Relaxed structures from a DFT study of these cases:
- the reaction MgCl2(THF)* + THF(g) → MgCl2(THF)2* at a top Mg atom (originally bonded to 5 O) on bare MgO(100)
- the reaction MgCl2(THF)2* + 2 H* (on O) → Mg vacancy holding 2 H + MgCl2(THF)2(g) at a top Mg atom (originally bonded to 5 O) on bare MgO(100)
- the reaction Mg* + 2 HCl(g) + 2 THF(g) → Mg vacancy holding 2 H + MgCl2(THF)2(g) at a top Mg atom (originally bonded to 5 O) on bare MgO(100)
- the etch reaction MgO(s) + 2 HCl(g) + 2 THF(g) → MgCl2(THF)2(g) + H2O(g) of bulk MgO (Fm-3m)
- a top Mg atom (originally bonded to 5 O) carrying 2 Cl and 1 THF (the surface has 2 H on its O atoms) on bare MgO(100)
- a top Mg atom (originally bonded to 5 O) carrying 2 Cl and 2 THF (the surface has 2 H on its O atoms) on bare MgO(100)

They can include metastable forms and reference structures, such as a clean host or a free molecule. Learned potentials proposed many of the starting structures, and made any amorphous part.

A slab (C8Cl2H18Mg48O50), relaxed in r2SCAN+rVV10 with the first 32 atoms held:
126
Lattice="11.8655 0 0 0 11.8655 0 0 0 25" pbc="T T F"
O 1.464 1.476 6
O 4.431 1.476 6
O 7.397 1.476 6
O 10.364 1.476 6
Mg 2.948 2.96 6.04
Mg 5.915 2.96 6.04
Mg 8.881 2.96 6.04
Mg 11.847 2.96 6.04
O 1.464 4.442 6
O 4.431 4.442 6
O 7.397 4.442 6
O 10.364 4.442 6
Mg 2.948 5.926 6.04
Mg 5.915 5.926 6.04
Mg 8.881 5.926 6.04
Mg 11.847 5.926 6.04
O 1.464 7.408 6
O 4.431 7.408 6
O 7.397 7.408 6
O 10.364 7.408 6
Mg 2.948 8.892 6.04
Mg 5.915 8.892 6.04
Mg 8.881 8.892 6.04
Mg 11.847 8.892 6.04
O 1.464 10.375 6
O 4.431 10.375 6
O 7.397 10.375 6
O 10.364 10.375 6
Mg 2.948 11.859 6.04
Mg 5.915 11.859 6.04
Mg 8.881 11.859 6.04
Mg 11.847 11.859 6.04
O 8.863 0.011 8.135
Mg 1.469 1.461 8.125
Mg 7.347 1.521 8.11
Mg 10.349 1.485 8.115
O 5.904 2.948 8.053
O 8.878 2.96 8.136
O 11.842 2.962 8.111
Mg 1.473 4.439 8.118
Mg 4.476 4.392 8.11
Mg 10.362 4.457 8.102
O 2.967 5.908 8.135
O 5.916 5.924 8.135
O 8.903 5.947 8.105
O 11.858 5.934 8.109
Mg 1.465 7.411 8.105
Mg 4.439 7.393 8.115
Mg 7.413 7.406 8.1
Mg 10.37 7.414 8.102
O 2.947 8.876 8.116
O 5.916 8.888 8.11
O 8.888 8.904 8.108
O 11.845 8.89 8.111
Mg 1.464 10.375 8.119
Mg 4.416 10.38 8.125
Mg 7.392 10.385 8.118
Mg 10.367 10.375 8.103
O 11.83 11.856 8.116
O 5.903 0.002 8.174
Mg 4.457 1.5 8.2
O 2.957 2.949 8.174
Mg 7.364 4.409 8.177
O 2.948 11.857 8.153
O 1.397 1.469 10.216
Mg 11.822 2.959 10.169
Mg 8.902 3.073 10.2
O 1.465 4.466 10.218
O 10.411 4.462 10.23
O 7.51 4.556 10.234
Mg 6.026 5.946 10.198
Mg 11.853 5.932 10.177
Mg 2.915 5.973 10.186
Mg 8.919 5.963 10.191
O 1.466 7.409 10.24
O 10.379 7.424 10.233
O 7.418 7.458 10.23
Mg 2.943 8.878 10.194
Mg 5.915 8.866 10.164
Mg 8.889 8.896 10.171
Mg 11.847 8.892 10.192
O 1.431 10.342 10.208
O 4.425 10.305 10.226
O 7.417 10.38 10.217
O 10.363 10.375 10.239
Mg 8.927 11.823 10.182
Mg 11.835 11.856 10.194
O 7.43 1.438 10.279
O 10.324 1.486 10.251
Mg 2.841 2.922 10.263
O 4.395 4.479 10.269
O 4.443 7.373 10.25
Mg 5.877 11.75 10.268
Mg 2.865 11.78 10.314
O 4.326 1.362 10.478
H 6.833 2.096 10.67
H 5.046 3.883 10.672
Mg 4.44 1.482 12.42
O 2.765 3.135 12.527
H 0.746 3.532 12.619
H 2.391 5.158 12.645
H 7.108 8.941 12.577
H 4.909 9.981 12.585
H 8.765 10.546 12.635
O 6.042 11.693 12.643
H 7.799 0.905 12.677
H 1.216 1.808 12.85
H 4.1 4.66 12.94
C 1.452 2.837 13.093
Cl 5.984 3.043 13.14
C 3.057 4.431 13.129
Cl 2.817 11.776 13.067
C 5.654 10.419 13.245
C 7.308 0.157 13.292
C 6.946 9.628 13.411
C 8.052 10.701 13.448
H 5.187 10.638 14.208
H 7.075 0.609 14.259
H 6.912 9.032 14.322
H 8.613 10.69 14.382
C 1.613 3.145 14.573
C 2.699 4.248 14.597
H 0.671 3.469 15.014
H 2.346 5.182 15.035
H 1.95 2.253 15.101
H 3.579 3.921 15.152

A slab (C8Cl2H18Mg48O50), relaxed in r2SCAN+rVV10 with the first 32 atoms held:
126
Lattice="11.8655 0 0 0 11.8655 0 0 0 25" pbc="T T F"
O 1.464 1.476 6
O 4.431 1.476 6
O 7.397 1.476 6
O 10.364 1.476 6
Mg 2.948 2.96 6.04
Mg 5.915 2.96 6.04
Mg 8.881 2.96 6.04
Mg 11.847 2.96 6.04
O 1.464 4.442 6
O 4.431 4.442 6
O 7.397 4.442 6
O 10.364 4.442 6
Mg 2.948 5.926 6.04
Mg 5.915 5.926 6.04
Mg 8.881 5.926 6.04
Mg 11.847 5.926 6.04
O 1.464 7.408 6
O 4.431 7.408 6
O 7.397 7.408 6
O 10.364 7.408 6
Mg 2.948 8.892 6.04
Mg 5.915 8.892 6.04
Mg 8.881 8.892 6.04
Mg 11.847 8.892 6.04
O 1.464 10.375 6
O 4.431 10.375 6
O 7.397 10.375 6
O 10.364 10.375 6
Mg 2.948 11.859 6.04
Mg 5.915 11.859 6.04
Mg 8.881 11.859 6.04
Mg 11.847 11.859 6.04
O 8.875 0.004 8.134
Mg 1.5 1.476 8.142
Mg 7.353 1.507 8.103
Mg 10.378 1.469 8.104
O 5.932 2.948 8.051
O 8.88 2.962 8.148
O 11.841 2.962 8.114
Mg 1.482 4.447 8.116
Mg 7.347 4.397 8.113
Mg 10.37 4.452 8.107
O 2.928 5.949 8.095
O 5.929 5.922 8.135
O 8.865 5.907 8.15
O 11.832 5.935 8.111
Mg 1.46 7.417 8.101
Mg 4.413 7.408 8.098
Mg 7.392 7.394 8.113
Mg 10.368 7.411 8.106
O 2.938 8.896 8.107
O 5.92 8.886 8.106
O 8.884 8.884 8.114
O 11.839 8.891 8.112
Mg 1.473 10.385 8.119
Mg 4.413 10.386 8.124
Mg 7.393 10.375 8.111
Mg 10.376 10.369 8.105
O 11.841 11.856 8.118
Mg 4.47 1.509 8.212
O 2.964 2.954 8.162
Mg 4.468 4.399 8.187
O 2.958 11.863 8.15
O 5.921 11.862 8.171
O 1.446 1.486 10.229
O 10.366 1.461 10.247
Mg 0.028 2.962 10.175
Mg 9.015 2.963 10.176
O 1.425 4.475 10.215
O 10.375 4.454 10.245
O 4.34 4.593 10.229
Mg 11.856 5.934 10.18
Mg 2.915 5.966 10.163
Mg 5.801 5.958 10.183
Mg 8.931 5.988 10.214
O 1.449 7.421 10.234
O 10.366 7.421 10.242
O 4.413 7.451 10.221
Mg 2.937 8.895 10.188
Mg 5.903 8.863 10.159
Mg 8.881 8.883 10.174
Mg 11.854 8.896 10.194
O 4.429 10.316 10.22
O 1.44 10.357 10.216
O 7.424 10.355 10.211
O 10.369 10.362 10.241
Mg 8.943 11.789 10.175
Mg 0.003 11.86 10.197
O 7.501 1.444 10.268
Mg 2.994 3.054 10.266
O 7.51 4.485 10.341
O 7.39 7.395 10.25
Mg 5.879 11.722 10.26
Mg 2.889 11.814 10.324
O 4.399 1.345 10.447
H 6.801 1.978 10.673
H 6.94 4.065 11.008
Mg 4.524 1.596 12.361
O 2.926 3.184 12.533
H 7.927 0.845 12.645
H 7.124 8.904 12.562
H 4.955 10.01 12.575
H 8.831 10.464 12.613
O 6.138 11.689 12.621
H 0.923 3.625 12.663
H 2.597 5.215 12.666
H 1.357 1.894 12.908
H 4.3 4.688 12.868
Cl 6.246 3.058 13.01
Cl 2.943 0.004 13.095
C 1.62 2.921 13.134
C 3.268 4.476 13.12
C 5.716 10.429 13.229
C 7.412 0.114 13.263
C 6.985 9.599 13.393
C 8.122 10.639 13.425
H 7.199 0.578 14.229
H 5.26 10.664 14.192
H 6.936 9.008 14.307
H 8.684 10.616 14.359
C 1.824 3.239 14.608
C 2.961 4.292 14.599
H 2.127 2.339 15.144
H 0.906 3.613 15.061
H 3.844 3.919 15.118
H 2.669 5.235 15.061

A slab (C8Cl2H18Mg48O50), relaxed in r2SCAN+rVV10 with the first 32 atoms held:
126
Lattice="11.8655 0 0 0 11.8655 0 0 0 25" pbc="T T F"
O 1.464 1.476 6
O 4.431 1.476 6
O 7.397 1.476 6
O 10.364 1.476 6
Mg 2.948 2.96 6.04
Mg 5.915 2.96 6.04
Mg 8.881 2.96 6.04
Mg 11.847 2.96 6.04
O 1.464 4.442 6
O 4.431 4.442 6
O 7.397 4.442 6
O 10.364 4.442 6
Mg 2.948 5.926 6.04
Mg 5.915 5.926 6.04
Mg 8.881 5.926 6.04
Mg 11.847 5.926 6.04
O 1.464 7.408 6
O 4.431 7.408 6
O 7.397 7.408 6
O 10.364 7.408 6
Mg 2.948 8.892 6.04
Mg 5.915 8.892 6.04
Mg 8.881 8.892 6.04
Mg 11.847 8.892 6.04
O 1.464 10.375 6
O 4.431 10.375 6
O 7.397 10.375 6
O 10.364 10.375 6
Mg 2.948 11.859 6.04
Mg 5.915 11.859 6.04
Mg 8.881 11.859 6.04
Mg 11.847 11.859 6.04
O 5.926 2.969 8.048
O 8.872 0.01 8.142
Mg 1.485 1.474 8.116
Mg 7.348 1.521 8.118
Mg 10.368 1.467 8.103
O 8.884 2.96 8.145
O 11.847 2.96 8.11
Mg 1.49 4.434 8.13
Mg 7.35 4.405 8.132
Mg 10.37 4.454 8.107
O 2.955 5.918 8.137
O 8.875 5.912 8.142
O 11.849 5.931 8.115
Mg 1.464 7.409 8.107
Mg 4.428 7.407 8.12
Mg 7.395 7.407 8.12
Mg 10.365 7.415 8.11
O 2.932 8.887 8.105
O 5.914 8.898 8.107
O 8.89 8.903 8.111
O 11.844 8.891 8.115
Mg 1.46 10.37 8.097
Mg 4.421 10.377 8.101
Mg 7.391 10.387 8.118
Mg 10.363 10.373 8.105
O 2.928 11.836 8.096
O 11.836 11.849 8.108
O 5.924 11.862 8.134
Mg 4.469 1.517 8.191
O 2.965 2.972 8.169
Mg 4.478 4.399 8.191
O 5.911 5.908 8.189
O 4.335 1.327 10.241
O 1.428 1.453 10.211
O 10.383 1.465 10.241
Mg 0.024 2.957 10.164
Mg 9.024 2.958 10.172
O 10.398 4.452 10.237
Mg 11.854 5.925 10.182
Mg 2.903 5.964 10.192
Mg 8.938 6.01 10.221
O 1.45 7.418 10.247
O 10.38 7.426 10.241
O 4.401 7.462 10.208
O 7.424 7.453 10.175
Mg 2.945 8.897 10.175
Mg 5.913 8.912 10.19
Mg 8.871 8.903 10.186
Mg 11.847 8.892 10.192
O 4.413 10.336 10.224
O 1.449 10.363 10.239
O 7.39 10.396 10.243
O 10.37 10.367 10.24
Mg 2.916 11.821 10.157
Mg 5.815 11.831 10.19
Mg 8.928 11.796 10.208
Mg 11.853 11.853 10.17
O 7.516 1.424 10.284
Mg 2.999 2.873 10.289
O 1.447 4.449 10.254
O 7.571 4.482 10.301
Mg 5.876 6.068 10.305
O 4.326 4.577 10.531
H 6.962 1.871 10.95
H 7.11 4.133 11.077
Mg 4.741 4.175 12.384
H 1.826 0.002 12.599
H 4.046 0.98 12.557
H 0.234 1.665 12.589
O 2.985 2.723 12.623
H 1.273 3.847 12.581
H 3.608 6.949 12.719
Cl 6.288 6.056 12.78
H 2.018 6.134 12.893
Cl 6.394 2.604 12.954
C 3.33 1.443 13.232
C 1.726 3.107 13.243
C 2.007 0.707 13.414
C 0.933 1.815 13.413
C 2.94 6.417 13.407
O 3.603 5.194 13.826
H 3.813 1.653 14.191
H 1.95 3.563 14.209
H 2.013 0.139 14.344
H 0.357 1.84 14.338
H 2.625 8.268 14.5
C 2.721 7.199 14.688
H 4.835 7.388 15.113
H 5.18 5.031 15.157
C 4.14 5.36 15.169
H 1.819 6.852 15.199
C 3.973 6.834 15.488
H 3.552 4.722 15.837
H 3.87 7.014 16.557

A slab (C8Cl2H18Mg48O50), relaxed in r2SCAN+rVV10 with the first 32 atoms held:
126
Lattice="11.8655 0 0 0 11.8655 0 0 0 25" pbc="T T F"
O 1.464 1.476 6
O 4.431 1.476 6
O 7.397 1.476 6
O 10.364 1.476 6
Mg 2.948 2.96 6.04
Mg 5.915 2.96 6.04
Mg 8.881 2.96 6.04
Mg 11.847 2.96 6.04
O 1.464 4.442 6
O 4.431 4.442 6
O 7.397 4.442 6
O 10.364 4.442 6
Mg 2.948 5.926 6.04
Mg 5.915 5.926 6.04
Mg 8.881 5.926 6.04
Mg 11.847 5.926 6.04
O 1.464 7.408 6
O 4.431 7.408 6
O 7.397 7.408 6
O 10.364 7.408 6
Mg 2.948 8.892 6.04
Mg 5.915 8.892 6.04
Mg 8.881 8.892 6.04
Mg 11.847 8.892 6.04
O 1.464 10.375 6
O 4.431 10.375 6
O 7.397 10.375 6
O 10.364 10.375 6
Mg 2.948 11.859 6.04
Mg 5.915 11.859 6.04
Mg 8.881 11.859 6.04
Mg 11.847 11.859 6.04
O 5.926 2.969 8.049
O 8.871 0.01 8.143
Mg 1.485 1.474 8.116
Mg 7.348 1.521 8.118
Mg 10.368 1.467 8.103
O 8.884 2.959 8.144
O 11.848 2.96 8.11
Mg 1.489 4.434 8.13
Mg 7.35 4.405 8.133
Mg 10.37 4.454 8.107
O 2.955 5.917 8.137
O 8.876 5.912 8.142
O 11.849 5.931 8.116
Mg 1.464 7.409 8.107
Mg 4.428 7.407 8.12
Mg 7.395 7.407 8.12
Mg 10.365 7.415 8.11
O 2.933 8.887 8.105
O 5.913 8.898 8.107
O 8.889 8.903 8.111
O 11.844 8.891 8.115
Mg 1.46 10.371 8.097
Mg 4.421 10.377 8.101
Mg 7.391 10.387 8.118
Mg 10.363 10.372 8.105
O 2.928 11.837 8.097
O 11.836 11.85 8.109
O 5.923 11.862 8.135
Mg 4.469 1.518 8.192
O 2.965 2.972 8.168
Mg 4.478 4.399 8.186
O 5.911 5.908 8.189
O 4.335 1.328 10.242
O 1.429 1.454 10.212
O 10.384 1.464 10.241
Mg 0.025 2.958 10.164
Mg 9.024 2.957 10.172
O 10.398 4.451 10.237
Mg 11.854 5.925 10.181
Mg 2.903 5.964 10.193
Mg 8.937 6.009 10.221
O 1.451 7.418 10.246
O 10.38 7.425 10.241
O 4.402 7.462 10.21
O 7.424 7.452 10.175
Mg 2.944 8.898 10.175
Mg 5.912 8.912 10.189
Mg 8.87 8.903 10.186
Mg 11.846 8.893 10.192
O 4.413 10.336 10.225
O 1.449 10.364 10.239
O 7.39 10.396 10.243
O 10.37 10.366 10.24
Mg 2.915 11.821 10.157
Mg 5.814 11.831 10.191
Mg 8.928 11.796 10.208
Mg 11.853 11.853 10.171
O 7.517 1.424 10.286
Mg 2.999 2.875 10.288
O 1.447 4.449 10.253
O 7.571 4.48 10.296
Mg 5.877 6.068 10.305
O 4.326 4.578 10.535
H 6.965 1.869 10.955
H 7.104 4.131 11.068
Mg 4.74 4.171 12.388
H 1.799 0.011 12.615
H 4.022 0.976 12.554
H 0.236 1.7 12.567
O 2.983 2.733 12.629
H 1.287 3.879 12.594
H 3.659 6.955 12.717
Cl 6.31 6.037 12.778
H 2.043 6.202 12.928
Cl 6.382 2.59 12.96
C 3.315 1.447 13.234
C 1.728 3.127 13.25
C 1.984 0.724 13.421
C 0.921 1.843 13.403
C 2.986 6.452 13.421
O 3.612 5.205 13.831
H 3.806 1.647 14.19
H 1.955 3.569 14.222
H 0.328 1.871 14.318
H 1.982 0.169 14.359
H 2.777 8.319 14.512
C 2.82 7.247 14.702
H 4.944 7.336 15.11
H 5.176 4.964 15.165
C 4.154 5.345 15.174
H 1.907 6.948 15.224
C 4.06 6.825 15.493
H 3.534 4.738 15.843
H 3.971 7.011 16.563
